DFT results

Li<sub>2</sub>PtGa intermetallic (space group No. 216), averaged over orientations, single crystal with fully diffuse surfaces / PBEsol + a Boltzmann size-effect model (remark: not checked against measurements; its bulk resistivity comes from a calculation that missed its lab check) / square-wire resistivity at 295 K and 5 nm linewidth: 24.8 micro-ohm cm / square-wire resistivity at 295 K and 10 nm linewidth: 16.4 micro-ohm cm / square-wire resistivity at 295 K and 20 nm linewidth: 12.2 micro-ohm cm / square-wire resistivity at 295 K and 50 nm linewidth: 9.72 micro-ohm cm
SrAg2Si2 (space group I4/mmm), (001) top surface, current in that plane and perpendicular to [100], single crystal with fully diffuse surfaces / r2SCAN + a Boltzmann size-effect model (remark: not checked against measurements; its bulk resistivity comes from a calculation that missed its lab check) / square-wire resistivity at 295 K and 5 nm linewidth: 48.0 micro-ohm cm / square-wire resistivity at 295 K and 10 nm linewidth: 29.7 micro-ohm cm / square-wire resistivity at 295 K and 20 nm linewidth: 20.3 micro-ohm cm
palladium boride (Pd<sub>2</sub>B) (space group No. 58), (011) top surface, current along [100], single crystal with fully diffuse surfaces / r2SCAN + a Boltzmann size-effect model (remark: not checked against measurements; its bulk resistivity comes from a calculation that missed its lab check) / square-wire resistivity at 295 K and 5 nm linewidth: 38.8 micro-ohm cm / square-wire resistivity at 295 K and 10 nm linewidth: 23.8 micro-ohm cm / square-wire resistivity at 295 K and 20 nm linewidth: 16.4 micro-ohm cm
D8m pentatungsten trisilicide, (001) top surface, current along [100], single crystal with fully diffuse surfaces / r2SCAN + a Boltzmann size-effect model (remark: not checked against measurements; its bulk resistivity comes from a calculation that missed its lab check) / square-wire resistivity at 295 K and 5 nm linewidth: 75.2 micro-ohm cm / square-wire resistivity at 295 K and 10 nm linewidth: 59.2 micro-ohm cm / square-wire resistivity at 295 K and 20 nm linewidth: 51.6 micro-ohm cm
CaCu5-type Cu<sub>5</sub>La, (0001) top surface, current along [11-20], single crystal with fully diffuse surfaces / r2SCAN + a Boltzmann size-effect model (remark: not checked against measurements; its bulk resistivity comes from a calculation that missed its lab check; the phonons aren't converged) / square-wire resistivity at 295 K and 5 nm linewidth: 59.0 micro-ohm cm / square-wire resistivity at 295 K and 10 nm linewidth: 46.2 micro-ohm cm / square-wire resistivity at 295 K and 20 nm linewidth: 39.7 micro-ohm cm
CaZn<sub>2</sub>Al<sub>2</sub> intermetallic (space group No. 139), averaged over orientations, single crystal with fully diffuse surfaces / PBEsol + a Boltzmann size-effect model (remark: not checked against measurements; its bulk resistivity comes from a calculation that missed its lab check) / square-wire resistivity at 295 K and 5 nm linewidth: 31.2 micro-ohm cm / square-wire resistivity at 295 K and 10 nm linewidth: 19.7 micro-ohm cm / square-wire resistivity at 295 K and 20 nm linewidth: 13.8 micro-ohm cm / square-wire resistivity at 295 K and 50 nm linewidth: 10.4 micro-ohm cm
nickel monosilicide (space group No. 59), (100) top surface, current along [010], single crystal with fully diffuse surfaces, with the a axis shorter than b / r2SCAN + a Boltzmann size-effect model (remark: not checked against measurements; its bulk resistivity comes from a calculation that missed its lab check) / square-wire resistivity at 295 K and 5 nm linewidth: 41.6 micro-ohm cm / square-wire resistivity at 295 K and 10 nm linewidth: 25.9 micro-ohm cm / square-wire resistivity at 295 K and 20 nm linewidth: 18.0 micro-ohm cm
CrB-type vanadium monoboride, (001) top surface, current in that plane and perpendicular to [100], single crystal with fully diffuse surfaces / r2SCAN + a Boltzmann size-effect model (remark: not checked against measurements; its bulk resistivity comes from a calculation that missed its lab check) / square-wire resistivity at 295 K and 5 nm linewidth: 29.7 micro-ohm cm / square-wire resistivity at 295 K and 10 nm linewidth: 19.2 micro-ohm cm / square-wire resistivity at 295 K and 20 nm linewidth: 13.8 micro-ohm cm
B2 AgMg, averaged over orientations, single crystal with fully diffuse surfaces / r2SCAN + a Boltzmann size-effect model (remark: not checked against measurements; its bulk resistivity comes from a calculation that missed its lab check) / square-wire resistivity at 295 K and 5 nm linewidth: 21.9 micro-ohm cm / square-wire resistivity at 295 K and 10 nm linewidth: 12.8 micro-ohm cm / square-wire resistivity at 295 K and 20 nm linewidth: 8.19 micro-ohm cm / square-wire resistivity at 295 K and 50 nm linewidth: 5.38 micro-ohm cm
hexagonal Laves phase Be<sub>2</sub>Re, averaged over orientations, single crystal with fully diffuse surfaces / r2SCAN + SOC + a Boltzmann size-effect model (remark: not checked against measurements; its bulk resistivity comes from a calculation that missed its lab check) / square-wire resistivity at 295 K and 5 nm linewidth: 37.6 micro-ohm cm / square-wire resistivity at 295 K and 10 nm linewidth: 27.0 micro-ohm cm / square-wire resistivity at 295 K and 20 nm linewidth: 21.8 micro-ohm cm / square-wire resistivity at 295 K and 50 nm linewidth: 18.9 micro-ohm cm
hcp calcium (space group No. 194), (11-20) top surface, current in that plane and perpendicular to [0001], single crystal with fully diffuse surfaces / r2SCAN + a Boltzmann size-effect model (remark: not checked against measurements) / square-wire resistivity at 295 K and 5 nm linewidth: 41.8 micro-ohm cm / square-wire resistivity at 295 K and 10 nm linewidth: 25.9 micro-ohm cm / square-wire resistivity at 295 K and 20 nm linewidth: 17.5 micro-ohm cm
β-molybdenum monoboride, (101) top surface, current in that plane and perpendicular to [10-1], single crystal with fully diffuse surfaces / r2SCAN + a Boltzmann size-effect model (remark: not checked against measurements; its bulk resistivity comes from a calculation that missed its lab check) / square-wire resistivity at 295 K and 5 nm linewidth: 29.4 micro-ohm cm / square-wire resistivity at 295 K and 10 nm linewidth: 20.6 micro-ohm cm / square-wire resistivity at 295 K and 20 nm linewidth: 16.3 micro-ohm cm
rock-salt titanium nitride (space group No. 225), averaged over orientations, single crystal with fully diffuse surfaces / RPBE + a Boltzmann size-effect model (remark: not checked against measurements; its bulk resistivity comes from a calculation that missed its lab check) / square-wire resistivity at 295 K and 5 nm linewidth: 29.9 micro-ohm cm / square-wire resistivity at 295 K and 10 nm linewidth: 23.5 micro-ohm cm / square-wire resistivity at 295 K and 20 nm linewidth: 20.6 micro-ohm cm / square-wire resistivity at 295 K and 50 nm linewidth: 19.0 micro-ohm cm
rock-salt titanium carbide, (001) top surface, current in that plane and perpendicular to [110], single crystal with fully diffuse surfaces / r2SCAN + a Boltzmann size-effect model (remark: not checked against measurements; its bulk resistivity comes from a calculation that missed its lab check) / square-wire resistivity at 295 K and 5 nm linewidth: 59.1 micro-ohm cm / square-wire resistivity at 295 K and 10 nm linewidth: 35.6 micro-ohm cm / square-wire resistivity at 295 K and 20 nm linewidth: 23.4 micro-ohm cm
C49 zirconium disilicide, (101) top surface, current in that plane and perpendicular to [10-1], single crystal with fully diffuse surfaces / r2SCAN + a Boltzmann size-effect model (remark: not checked against measurements; its bulk resistivity comes from a calculation that missed its lab check) / square-wire resistivity at 295 K and 5 nm linewidth: 122 micro-ohm cm / square-wire resistivity at 295 K and 10 nm linewidth: 77.9 micro-ohm cm / square-wire resistivity at 295 K and 20 nm linewidth: 55.3 micro-ohm cm
AlB2-type tantalum diboride, averaged over orientations, single crystal with fully diffuse surfaces / r2SCAN + a Boltzmann size-effect model (remark: not checked against measurements; its bulk resistivity comes from a calculation that missed its lab check) / square-wire resistivity at 295 K and 5 nm linewidth: 23.1 micro-ohm cm / square-wire resistivity at 295 K and 10 nm linewidth: 17.1 micro-ohm cm / square-wire resistivity at 295 K and 20 nm linewidth: 14.2 micro-ohm cm / square-wire resistivity at 295 K and 50 nm linewidth: 12.5 micro-ohm cm
Pd<sub>3</sub>In intermetallic (space group No. 221), averaged over orientations, single crystal with fully diffuse surfaces / PBEsol + a Boltzmann size-effect model (remark: not checked against measurements; its bulk resistivity comes from a calculation that missed its lab check) / square-wire resistivity at 295 K and 5 nm linewidth: 30.9 micro-ohm cm / square-wire resistivity at 295 K and 10 nm linewidth: 20.8 micro-ohm cm / square-wire resistivity at 295 K and 20 nm linewidth: 15.6 micro-ohm cm / square-wire resistivity at 295 K and 50 nm linewidth: 12.4 micro-ohm cm
CrB-type nickel monoboride, averaged over orientations, single crystal with fully diffuse surfaces / RPBE + a Boltzmann size-effect model (remark: not checked against measurements; its bulk resistivity comes from a calculation that missed its lab check) / square-wire resistivity at 295 K and 5 nm linewidth: 34.8 micro-ohm cm / square-wire resistivity at 295 K and 10 nm linewidth: 22.8 micro-ohm cm / square-wire resistivity at 295 K and 20 nm linewidth: 16.8 micro-ohm cm / square-wire resistivity at 295 K and 50 nm linewidth: 13.3 micro-ohm cm
ScCu<sub>2</sub> intermetallic (space group No. 139), (111) top surface, current along [1-10], single crystal with fully diffuse surfaces / r2SCAN + a Boltzmann size-effect model (remark: not checked against measurements; its bulk resistivity comes from a calculation that missed its lab check) / square-wire resistivity at 295 K and 5 nm linewidth: 40.9 micro-ohm cm / square-wire resistivity at 295 K and 10 nm linewidth: 26.1 micro-ohm cm / square-wire resistivity at 295 K and 20 nm linewidth: 18.7 micro-ohm cm
titanium tin carbide MAX phase, (0001) top surface, current along [11-20], single crystal with fully diffuse surfaces / r2SCAN + a Boltzmann size-effect model (remark: not checked against measurements; its bulk resistivity comes from a calculation that missed its lab check) / square-wire resistivity at 295 K and 5 nm linewidth: 26.3 micro-ohm cm / square-wire resistivity at 295 K and 10 nm linewidth: 18.5 micro-ohm cm / square-wire resistivity at 295 K and 20 nm linewidth: 14.6 micro-ohm cm
fluorite-type nickel disilicide, (110) top surface, current along [1-10], single crystal with fully diffuse surfaces / r2SCAN + a Boltzmann size-effect model (remark: not checked against measurements; its bulk resistivity comes from a calculation that missed its lab check) / square-wire resistivity at 295 K and 5 nm linewidth: 43.3 micro-ohm cm / square-wire resistivity at 295 K and 10 nm linewidth: 27.1 micro-ohm cm / square-wire resistivity at 295 K and 20 nm linewidth: 19.0 micro-ohm cm
L12 Rh<sub>3</sub>Ta (space group No. 221), (110) top surface, current along [001], single crystal with fully diffuse surfaces / r2SCAN + a Boltzmann size-effect model (remark: not checked against measurements; its bulk resistivity comes from a calculation that missed its lab check) / square-wire resistivity at 295 K and 5 nm linewidth: 27.1 micro-ohm cm / square-wire resistivity at 295 K and 10 nm linewidth: 17.7 micro-ohm cm / square-wire resistivity at 295 K and 20 nm linewidth: 12.8 micro-ohm cm
Ni<sub>5</sub>Al<sub>3</sub> intermetallic (space group No. 65), (010) top surface, current along [001], single crystal with fully diffuse surfaces, with the a axis shorter than b / r2SCAN + a Boltzmann size-effect model (remark: not checked against measurements; its bulk resistivity comes from a calculation that missed its lab check) / square-wire resistivity at 295 K and 5 nm linewidth: 29.3 micro-ohm cm / square-wire resistivity at 295 K and 10 nm linewidth: 20.4 micro-ohm cm / square-wire resistivity at 295 K and 20 nm linewidth: 15.6 micro-ohm cm
cubic rhodium silicide (space group No. 198), (001) top surface, current in that plane and perpendicular to [100], single crystal with fully diffuse surfaces / r2SCAN + a Boltzmann size-effect model (remark: not checked against measurements; its bulk resistivity comes from a calculation that missed its lab check; leaves out conduction by topological surface states) / square-wire resistivity at 295 K and 5 nm linewidth: 218 micro-ohm cm / square-wire resistivity at 295 K and 10 nm linewidth: 148 micro-ohm cm / square-wire resistivity at 295 K and 20 nm linewidth: 108 micro-ohm cm